GaAlB$_2$P$_4$(010) surface [Cm] (slab thickness = 3.5 Å) was studied in DFT-HSE06, where its calculated direct band gap equals 2.306 eV.

Within DFT-PBEsol, Pt$_5$NiCu$_6$(001) surface [Immm] (slab thickness = 11.4 Å) is found to have an average nearest-neighbor distance of 2.557 Å, a height difference between the highest and lowest nuclei in the film of 9.477 Å and a min. internuclear distance of 2.519 Å.